Calculated properties

DFT-PBEsol predicts that the (311) facet of L12 Pu3Ga (4.0 Å film) (remark: not the ground state) has an average nearest-neighbour interatomic distance of 3.000 angstrom, a film thickness t from the outermost nuclear positions of 2.885 angstrom and a minimum atomic pair distance r_min of 2.986 angstrom.
DFT-r2SCAN gives the (11-20) surface of Pt2NiGe4 in R-3m (9.8 Å film) an average nearest-neighbour interatomic distance of 2.412 angstrom and a film thickness t from the outermost nuclear positions of 8.400 angstrom.
DFT-r2SCAN predicts that the (100) facet of monoclinic MnAuO3 in P21/m, no. 11 (13.3 Å film) (remark: not the ground state) has an average nearest-neighbour interatomic distance of 1.886 angstrom, a film thickness t from the outermost nuclear positions of 11.74 angstrom and a minimum atomic pair distance r_min of 1.670 angstrom.
DFT-HSE06 predicts that the (100) facet of orthorhombic Cd3Zn2S5 in Imm2, no. 44 (5.9 Å film) has an average nearest-neighbour interatomic distance of 2.367 angstrom, a film thickness t from the outermost nuclear positions of 4.339 angstrom and a minimum atomic pair distance r_min of 2.262 angstrom.
DFT-HSE06 gives the (10-10) facet of trigonal Rb2AgCoCl6 in P-3m1, no. 164 (5.9 Å film) an average nearest-neighbour interatomic distance of 2.520 angstrom, a film thickness t from the outermost nuclear positions of 3.609 angstrom and a minimum atomic pair distance r_min of 2.273 angstrom.
DFT-PBEsol gives the (100) surface of MgMnGe in P4/nmm (7.7 Å film) an average nearest-neighbour interatomic distance of 2.524 angstrom, a film thickness t from the outermost nuclear positions of 5.977 angstrom and a minimum atomic pair distance r_min of 2.393 angstrom.
DFT-PBEsol gives a (110) thin film of MgSc3Pd2 (about 12 Å thick, with Li for the outermost Mg) an average nearest-neighbour interatomic distance of 2.768 angstrom, a thickness d from the bottommost to the topmost atom of 9.517 angstrom and a nearest-neighbor distance between a substituted site and the rest of the film of 3.051 angstrom.
DFT-PBEsol predicts that the (110) facet of tetragonal CrMn2Co in P4/mmm, no. 123 (4.0 Å film) (remark: doubtful) has an average nearest-neighbour interatomic distance of 2.352 angstrom, a film thickness t from the outermost nuclear positions of 2.030 angstrom and a minimum atomic pair distance r_min of 2.339 angstrom.
DFT-PBEsol predicts that a (001) thin film of CsAgCl2 (about 11 Å thick, with Cu for the outermost Ag) has an average nearest-neighbour interatomic distance of 2.637 angstrom, a thickness d from the bottommost to the topmost atom of 8.198 angstrom and a nearest-neighbor distance between a substituted site and the rest of the film of 2.236 angstrom.
DFT-r2SCAN gives the (100) facet of orthorhombic HfRuSi in Pnma, no. 62 (6.4 Å film) an average nearest-neighbour interatomic distance of 2.453 angstrom, a film thickness t from the outermost nuclear positions of 5.953 angstrom and a minimum atomic pair distance r_min of 2.324 angstrom.
DFT-r2SCAN gives the (100) facet of tetragonal Rb2PBr5 in I4mm, no. 107 (15.4 Å film) an average nearest-neighbour interatomic distance of 2.732 angstrom, a film thickness t from the outermost nuclear positions of 15.30 angstrom and a minimum atomic pair distance r_min of 2.243 angstrom.
DFT-PBEsol predicts that a (311) film of NiSi2 (about 15 Å thick, with Ge for the outermost Si) has an average nearest-neighbour interatomic distance of 2.291 angstrom, a thickness d from the bottommost to the topmost atom of 13.87 angstrom and a nearest-neighbor distance between a substituted site and the rest of the film of 2.411 angstrom.
DFT-HSE06 gives the (11-20) facet of trigonal CsScMnBr6 in P312, no. 149 (6.8 Å film) an average nearest-neighbour interatomic distance of 2.621 angstrom, a film thickness t from the outermost nuclear positions of 6.968 angstrom and a minimum atomic pair distance r_min of 2.418 angstrom.
DFT-r2SCAN gives the (11-20) facet of rhombohedral Hf2Ti2C3N in R-3m, no. 166 (7.9 Å film) an average nearest-neighbour interatomic distance of 2.124 angstrom, a film thickness t from the outermost nuclear positions of 6.498 angstrom and a minimum atomic pair distance r_min of 2.004 angstrom.
DFT-r2SCAN gives the (11-20) facet of rocksaline MgMoN2 (4.3 Å film) an average nearest-neighbour interatomic distance of 1.919 angstrom, a film thickness t from the outermost nuclear positions of 3.031 angstrom and a minimum atomic pair distance r_min of 1.830 angstrom.
DFT-r2SCAN predicts that the (100) surface of Li4CuNCl2 in Immm (5.4 Å film) has an average nearest-neighbour interatomic distance of 2.053 angstrom, a film thickness t from the outermost nuclear positions of 3.614 angstrom and a minimum atomic pair distance r_min of 1.776 angstrom.
DFT-PBEsol predicts that a (010) thin film of YPd6Zn5 (about 12 Å thick ({110} on the underlying tetragonal axes), with Pt for the outermost Pd) has an average nearest-neighbour interatomic distance of 2.637 angstrom, a thickness d from the bottommost to the topmost atom of 10.76 angstrom and a nearest-neighbor distance between a substituted site and the rest of the film of 2.591 angstrom.
rev-vdW-DF2 gives a two-dimensional (2D) nanosheet of monoclinic BiSbSTe2 in Cm, no. 8 (2 layers) an average nearest-neighbour interatomic distance of 2.904 angstrom, a thickness d from the bottommost to the topmost atom of 17.20 angstrom and an average spacing between neighboring layers of 9.927 angstrom.
DFT-r2SCAN predicts that the (11-20) facet of rhombohedral Mg2Zn3SSe4 in R3m, no. 160 (6.0 Å film) has an average nearest-neighbour interatomic distance of 2.400 angstrom, a film thickness t from the outermost nuclear positions of 4.506 angstrom and a minimum atomic pair distance r_min of 2.256 angstrom.
DFT-r2SCAN gives the (100) facet of tetragonal Mg6AgAl in I4/mmm, no. 139 (11.2 Å film) an average nearest-neighbour interatomic distance of 2.897 angstrom, a film thickness t from the outermost nuclear positions of 9.453 angstrom and a minimum atomic pair distance r_min of 2.738 angstrom.
DFT-HSE06 predicts that the (100) surface of Na3AuO2 in P42/mnm (4.8 Å film) has an average nearest-neighbour interatomic distance of 2.121 angstrom, a film thickness t from the outermost nuclear positions of 4.828 angstrom and a minimum atomic pair distance r_min of 1.973 angstrom.
DFT-r2SCAN predicts that the (100) facet of orthorhombic V2MoB4 in Immm, no. 71 (7.5 Å film) has an average nearest-neighbour interatomic distance of 1.966 angstrom, a film thickness t from the outermost nuclear positions of 6.067 angstrom and a minimum atomic pair distance r_min of 1.743 angstrom.
DFT-r2SCAN predicts that the (100) facet of tetragonal Co3Pt4Ni in I4/mmm, no. 139 (7.5 Å film) has an average nearest-neighbour interatomic distance of 2.599 angstrom, a film thickness t from the outermost nuclear positions of 5.716 angstrom and a minimum atomic pair distance r_min of 2.592 angstrom.
DFT-PBEsol gives the (100) facet of tetragonal TbRh2Ge2 in I4/mmm, no. 139 (6.1 Å film) an average nearest-neighbour interatomic distance of 2.531 angstrom, a film thickness t from the outermost nuclear positions of 4.331 angstrom and a minimum atomic pair distance r_min of 2.367 angstrom.
DFT-r2SCAN predicts that the (11-20) facet of trigonal Ag4CuIn in P3m1, no. 156 (8.8 Å film) has an average nearest-neighbour interatomic distance of 2.682 angstrom, a film thickness t from the outermost nuclear positions of 8.546 angstrom and a minimum atomic pair distance r_min of 2.405 angstrom.
DFT-r2SCAN gives the (11-20) facet of trigonal Ti3WAl2C2 in P3m1, no. 156 (7.5 Å film) an average nearest-neighbour interatomic distance of 2.216 angstrom, a film thickness t from the outermost nuclear positions of 6.135 angstrom and a minimum atomic pair distance r_min of 1.993 angstrom.
DFT-PBEsol predicts that the (100) facet of monoclinic Ni3Cu4 in C2/m, no. 12 (8.2 Å film) has an average nearest-neighbour interatomic distance of 2.422 angstrom, a film thickness t from the outermost nuclear positions of 7.455 angstrom and a minimum atomic pair distance r_min of 2.382 angstrom.
DFT-HSE06 gives the (010) surface of BaPbHgO2Br2 in Cm (4.1 Å film) an average nearest-neighbour interatomic distance of 2.386 angstrom, a film thickness t from the outermost nuclear positions of 2.985 angstrom and a minimum atomic pair distance r_min of 1.970 angstrom.
DFT-HSE06 gives the (001) facet of monoclinic Y2LuScO6 in P21/c, no. 14 (8.6 Å film) an average nearest-neighbour interatomic distance of 2.099 angstrom, a film thickness t from the outermost nuclear positions of 7.331 angstrom and a minimum atomic pair distance r_min of 1.980 angstrom.
DFT-r2SCAN gives the (010) surface of Au3Sb2 in Pbam (16.8 Å film) an average nearest-neighbour interatomic distance of 2.652 angstrom, a film thickness t from the outermost nuclear positions of 15.67 angstrom and a minimum atomic pair distance r_min of 2.604 angstrom.
DFT-r2SCAN gives the (101) facet of tetragonal Zr2N in I41/amd, no. 141 (8.1 Å film) an average nearest-neighbour interatomic distance of 2.176 angstrom, a film thickness t from the outermost nuclear positions of 6.785 angstrom and a minimum atomic pair distance r_min of 2.084 angstrom.
DFT-HSE06 predicts that the (010) surface of BaCu2Te2 in Pnma (4.4 Å film) has an average nearest-neighbour interatomic distance of 2.693 angstrom, a film thickness t from the outermost nuclear positions of 3.056 angstrom and a minimum atomic pair distance r_min of 2.559 angstrom.